Computed values

AlGa3P4 (space group P-43m) was studied in GGA-PBE, where its enthalpy of formation equals -0.48 eV atom⁻¹.